r²SCAN gives Sn segregated at the Σ5 (310)[001] symmetric tilt grain boundary in fcc Ir (area per solute atom of 0.94 nm²) (remark: this method missed its lab check) a minimum segregation energy over all sites, relative to a substitutional site in bulk Ir (negative if bound) of -1.11 eV.